Calculated properties

BBB(ads) on Si-terminated TiSi2(111), C54 phase; optB88-vdW//rev-vdW-DF2 (remark: the same calculation in rev-vdW-DF2 missed its lab check; the surface itself rearranges); formation energy w.r.t. BH3(g) + H2(g) -1.82 eV